Calculated properties

IrNi<sub>5</sub>Te<sub>12</sub> in C2/m, #12
functional: r2SCAN+rVV10
field gradient Vzz (Ir): 9.85 ×10²¹ V/m²
field gradient's asymmetry (Ir): 0.05
quadrupole coupling size (Ir): 194 MHz
highest NQR line (Ir): 97.2 MHz

ZnPt<sub>6</sub>Cr in P4/mmm, #123
functional: r2SCAN
field gradient Vzz (Cr): 1.00 ×10²¹ V/m²
quadrupole coupling size (Cr): 3.64 MHz
highest NQR line (Cr): 1.82 MHz

La6IrTe5 in C2/m
functional: r2SCAN+rVV10
field gradient Vzz (Ir): 4.05 ×10²¹ V/m²
field gradient's asymmetry (Ir): 0.80
quadrupole coupling size (Ir): 80.0 MHz
highest NQR line (Ir): 44.1 MHz

BiGaBa<sub>4</sub> in C2/c, #15
functional: r2SCAN
field gradient Vzz (Ga): 9.35 ×10²¹ V/m²
field gradient's asymmetry (Ga): 0.08
quadrupole coupling size (Ga): 38.6 MHz
highest NQR line (Ga): 19.3 MHz
field gradient Vzz (Bi): 17.4 ×10²¹ V/m²
field gradient's asymmetry (Bi): 0.33

Pt<sub>2</sub>Ni<sub>3</sub>Co<sub>2</sub> in C2/m, #12
functional: r2SCAN
field gradient Vzz (Pt): -3.88 ×10²¹ V/m²
field gradient's asymmetry (Pt): 0.47

C<sub>8</sub>H<sub>16</sub>Cl<sub>2</sub>CuHg<sub>2</sub>N<sub>8</sub> in P-1, #2
functional: r2SCAN+rVV10
field gradient Vzz (Hg): -83.2 ×10²¹ V/m²
field gradient's asymmetry (Hg): 0.16

PtMoTa<sub>2</sub> in P4/mmm, #123
functional: r2SCAN
field gradient Vzz (Ta): -4.99 ×10²¹ V/m²
field gradient's asymmetry (Ta): 0.34
quadrupole coupling size (Ta): 383 MHz
highest NQR line (Ta): 81.0 MHz

Cu<sub>3</sub>IrHf<sub>4</sub> in Pmmm, #47
functional: r2SCAN
field gradient Vzz (Ir): 12.1 ×10²¹ V/m²
field gradient's asymmetry (Ir): 0.15
quadrupole coupling size (Ir): 239 MHz
highest NQR line (Ir): 120 MHz